| formula | system | theory | remark | thermodynamic threshold (T = 0 K) [eV] |
|---|---|---|---|---|
| the gas-phase dissociative electron attachment e⁻ + Ga(acac) → Ga⁻ + acac | acac: acetylacetonato | B2GP-PLYP-D3(BJ)//ωB97X-D3(BJ) | not checked against measurements; an atom's spin-orbit lowering may be too small | 4.31 |
| electron-impact dissociative attachment of OAc gas forming CH₃CO and O⁻ | parent molecule: the neutral radical of the acetato ligand | ωB97M-V//ωB97X-D3(BJ) | not checked against measurements | 2.90 |
| the gas-phase dissociative ionization e⁻ + CClBr → CBr⁺ + Cl + 2 e⁻ | - | CCSD(T)//ωB97X-D3(BJ) | - | 11.96 |
| gas-phase dissociative ionization e⁻ + Al(OEt) → Al + OEt⁺ (rearranged) + 2 e⁻ | - | r²SCAN-D4//ωB97X-D3(BJ) | not checked against measurements | 11.22 |